Simulation summary

Q: What does PBEsol on HSE06 bands + spin-orbit coupling give for CuAu-ordered GaAlN₂ (shear strain of +3.38% between the [100] and [001] directions)?
A: The μn (directional avg., T = 300 K) is 1094 cm² V⁻¹ s⁻¹ and the μh (300 K, directional average) is 65.13 cm² V⁻¹ s⁻¹.
Experiment gives Al0.5Ga0.5N (alloy, P63mc) an electron mobility of 74 cm²/(V s) (film, 4.4e+18 carriers per cm³, n-type, Si-In co-doped). Experiment gives Al0.5Ga0.5N (alloy, wurtzite, P63mc) a hole mobility of 2.7 cm²/(V s) (film, 2.2e+17 carriers per cm³, p-type, Mg-doped, on AlN/sapphire template).

Q: What does PBEsol on HSE06 bands + spin-orbit coupling give for RbScSe2 (R-3m)?
A: The μn (directional avg., T = 300 K) is 26.36 cm² V⁻¹ s⁻¹, the basal-plane electron mobility at room temperature is 29.70 cm² V⁻¹ s⁻¹, the electron mobility parallel to c at room temperature is 19.67 cm² V⁻¹ s⁻¹, the μh (300 K, directional average) is 39.06 cm² V⁻¹ s⁻¹, the hole mobility within the (001) plane at room temperature is 54.41 cm² V⁻¹ s⁻¹ and the hole mobility along the c axis at room temperature is 8.366 cm² V⁻¹ s⁻¹.

Q: What does PBEsol on HSE06 bands + spin-orbit coupling give for tetragonal SnSi₇ (I4̄2m) (remark: doubtful)?
A: The μn (directional avg., T = 300 K) is 1333 cm² V⁻¹ s⁻¹, the basal-plane electron mobility at room temperature is 1324 cm² V⁻¹ s⁻¹, the electron mobility parallel to c at room temperature is 1352 cm² V⁻¹ s⁻¹, the mean electron mobility in the plane of strain at room temperature is 1324 cm² V⁻¹ s⁻¹, the 300 K electron mobility, perpendicular to the plane of strain is 1352 cm² V⁻¹ s⁻¹ and the μh (300 K, directional average) is 1493 cm² V⁻¹ s⁻¹.

Q: What does PBEsol on HSE06 bands + spin-orbit coupling give for trigonal GaAl₂P₂As (P3m1) (under biaxial strain of +0.75% in the (0001) plane)?
A: The μn (directional avg., T = 300 K) is 386.9 cm² V⁻¹ s⁻¹, the mean electron mobility in the plane of strain at room temperature is 404.4 cm² V⁻¹ s⁻¹, the 300 K electron mobility, perpendicular to the plane of strain is 351.7 cm² V⁻¹ s⁻¹, the μh (300 K, directional average) is 166.6 cm² V⁻¹ s⁻¹, the 300 K average hole mobility in the plane of the applied strain is 214.1 cm² V⁻¹ s⁻¹ and the p-type carrier mobility at room temperature, perpendicular to the plane of applied strain is 71.45 cm² V⁻¹ s⁻¹.

Task: estimate the PBEsol on HSE06 bands + spin-orbit coupling result for In3AlN4 (P-43m) (+2% biaxial strain in the (001) plane).
Answer: μn (directional avg., T = 300 K) 1810 cm² V⁻¹ s⁻¹, mean electron mobility in the plane of strain at room temperature 1804 cm² V⁻¹ s⁻¹, 300 K electron mobility, perpendicular to the plane of strain 1821 cm² V⁻¹ s⁻¹, μh (300 K, directional average) 21.77 cm² V⁻¹ s⁻¹, 300 K average hole mobility in the plane of the applied strain 20.57 cm² V⁻¹ s⁻¹ and p-type carrier mobility at room temperature, perpendicular to the plane of applied strain 24.18 cm² V⁻¹ s⁻¹
Experimentally, Al0.25In0.75N (alloy, P63mc) has an electron mobility of 2 cm²/(V s) (film, 8e+19 carriers per cm³, RF reactive magnetron sputtered near 300 °C).

Task: estimate the PBEsol on HSE06 bands + spin-orbit coupling result for orthorhombic InGaPAs (Pmm2) (under uniaxial strain of -3.6% in the [001] direction).
Answer: μn (directional avg., T = 300 K) 3999 cm² V⁻¹ s⁻¹, μn (∥ stress, 300 K) 4273 cm² V⁻¹ s⁻¹, average μe perpendicular to the stress direction at room temperature 3862 cm² V⁻¹ s⁻¹, μh (300 K, directional average) 300.1 cm² V⁻¹ s⁻¹, hole mobility parallel to the applied stress at room temperature 267.5 cm² V⁻¹ s⁻¹ and mean hole mobility transverse to the applied stress at room temperature 316.4 cm² V⁻¹ s⁻¹

Task: estimate the PBEsol on HSE06 bands + spin-orbit coupling result for wurtzite beryllium telluride (under biaxial strain of -1.2% in the (0001) plane) (remark: doubtful).
Answer: μn (directional avg., T = 300 K) 431.9 cm² V⁻¹ s⁻¹, mean electron mobility in the plane of strain at room temperature 369.4 cm² V⁻¹ s⁻¹, 300 K electron mobility, perpendicular to the plane of strain 557.0 cm² V⁻¹ s⁻¹, μh (300 K, directional average) 984.9 cm² V⁻¹ s⁻¹ and 300 K average hole mobility in the plane of the applied strain 1248 cm² V⁻¹ s⁻¹
As measured, unstrained BeTe (zincblende, F-43m) has a hole mobility of 20 cm²/(V s) (298 K).

Q: What does PBEsol on HSE06 bands + spin-orbit coupling give for rhombohedral InGaSSe (R3m) (under biaxial strain of -2% in the (0001) plane)?
A: The μn (directional avg., T = 300 K) is 244.4 cm² V⁻¹ s⁻¹, the mean electron mobility in the plane of strain at room temperature is 234.2 cm² V⁻¹ s⁻¹, the 300 K electron mobility, perpendicular to the plane of strain is 265.0 cm² V⁻¹ s⁻¹, the μh (300 K, directional average) is 48.70 cm² V⁻¹ s⁻¹, the 300 K average hole mobility in the plane of the applied strain is 47.07 cm² V⁻¹ s⁻¹ and the p-type carrier mobility at room temperature, perpendicular to the plane of applied strain is 51.96 cm² V⁻¹ s⁻¹.

Q: What does PBEsol on HSE06 bands + spin-orbit coupling give for monoclinic TeS₂ (tellurium disulfide) (C2) (under biaxial strain of +2.4% in the (100) plane)?
A: The μn (directional avg., T = 300 K) is 119.9 cm² V⁻¹ s⁻¹, the mean electron mobility in the plane of strain at room temperature is 132.9 cm² V⁻¹ s⁻¹, the 300 K electron mobility, perpendicular to the plane of strain is 93.86 cm² V⁻¹ s⁻¹, the μh (300 K, directional average) is 59.39 cm² V⁻¹ s⁻¹, the 300 K average hole mobility in the plane of the applied strain is 74.55 cm² V⁻¹ s⁻¹ and the p-type carrier mobility at room temperature, perpendicular to the plane of applied strain is 29.07 cm² V⁻¹ s⁻¹.

Q: What does PBEsol on HSE06 bands + spin-orbit coupling give for h-MgO (P63/mmc) (+1.5% biaxial strain in the (11-20) plane)?
A: The μn (directional avg., T = 300 K) is 222.7 cm² V⁻¹ s⁻¹, the mean electron mobility in the plane of strain at room temperature is 216.7 cm² V⁻¹ s⁻¹ and the 300 K electron mobility, perpendicular to the plane of strain is 234.8 cm² V⁻¹ s⁻¹.
Experiment gives unstrained MgO (rocksalt, Fm-3m) an electron mobility of 10 cm²/(V s) (300 K, Hall mobility).

Q: What does PBEsol on HSE06 bands + spin-orbit coupling give for monoclinic AlBN₂ (Pc) (under uniaxial strain of +1.5% in the [001] direction)?
A: The μn (directional avg., T = 300 K) is 226.7 cm² V⁻¹ s⁻¹, the μn (∥ stress, 300 K) is 299.9 cm² V⁻¹ s⁻¹ and the average μe perpendicular to the stress direction at room temperature is 190.1 cm² V⁻¹ s⁻¹.

Task: estimate the PBEsol on HSE06 bands + spin-orbit coupling result for cubic ZrRu₂Si (Fm3̄m) (under uniaxial strain of -3% in the [001] direction).
Answer: μn (directional avg., T = 300 K) 94.74 cm² V⁻¹ s⁻¹, μn (∥ stress, 300 K) 7.546 cm² V⁻¹ s⁻¹ and average μe perpendicular to the stress direction at room temperature 138.3 cm² V⁻¹ s⁻¹